amorphous SiO₂ with 4.1×10¹⁴ OH/cm², reaction [C6H5O3P]H* + MoCl5 → [C6H5O3P]MoCl4* + HCl at a full inhibitor layer of phenylphosphonic acid (bound by PhPO3H2 + OH* → PC6H6O3* + H2O; 3.4 per nm²), 1.45 nm² periodic slab model | HSE06-D3(BJ)//r²SCAN+rVV10 (remark: not checked against measurements; from a constrained structure, not a true saddle; one patch of a glass that a learned potential made; the products lie above the transition state; the slab has a lower form) | TS energy relative to separated reactants: 0.08 eV
amorphous Si₃N₄ surface with 4.3 NH₂ nm⁻² and 4.3 NH nm⁻², reaction [CHO2]* + HfCl4 → Cl* + [CHO2]HfCl3 at a full inhibitor layer of HCOOH (bound by HCOOH + NH2* → CHO2* + NH3; 4.3 per nm²), less one molecule per cell,, 1.16 nm² periodic slab model | rev-vdW-DF2//r²SCAN+rVV10 (remark: not checked against measurements; an unconfirmed saddle; its edge-sharing tetrahedra may be unusually reactive; one patch of a glass that a learned potential made; the slab has a lower form) | TS energy relative to separated reactants: -0.08 eV | Ea from the adsorbed state: 1.21 eV
amorphous Ta2O5 with 4.7 OH per nm², reaction O-[C5H13O2Si]* + Hf(NMe2)4 → O-Hf(NMe2)3* + [C5H13O2Si]NMe2 (Hf(NMe2)4 = tetrakis(dimethylamido)hafnium) at a full inhibitor layer of trimethoxy(propyl)silane (bound by Si(nPr)(OMe)3 + H* → SiC5H13O2* + CH4O; 1.6 per nm²), less one molecule per cell,, 1.27 nm² cell | ωB97M-V//r²SCAN+rVV10 (remark: not checked against measurements; from a constrained structure, not a true saddle; one patch of a glass that a learned potential made; other bonds change too; the slab has a lower form) | TS energy relative to separated reactants: 0.18 eV
clean Mo(110) surface, reaction [C4H9S]* + AlEt3 → Et* + [C4H9S]AlEt2 (AlEt3 = triethylaluminium) at a full inhibitor layer of butanethiol (bound by BuSH → C4H9S* + ½ H2; 5.9 per nm²), 1.54 nm² periodic slab model | rev-vdW-DF2//r²SCAN+rVV10 (remark: not checked against measurements; from a constrained structure, not a true saddle) | TS energy relative to separated reactants: 3.49 eV | Ea from the adsorbed state: 3.98 eV